- the reaction RhH(PF3)3* → Rh(PF3)3* + H* on Al/Rh-terminated RhAl(110): rev-vdW-DF2 TS Rh···H distance (bond cleavage) 2.45 Å, imaginary frequency of the transition state (magnitude, rigid slab) 388 cm^-1, Q_ads^TS (Bader, net) -1.04 e, change in forward activation energy on including zero-point energy -0.03 eV
- the reaction RhH(PF3)3* → Rh(PF3)3* + H* on Rh(111): rev-vdW-DF2 TS Rh···H distance (bond cleavage) 2.13 Å, imaginary frequency of the transition state (magnitude, rigid slab) 221 cm^-1, Q_ads^TS (Bader, net) -0.19 e, change in forward activation energy on including zero-point energy -0.02 eV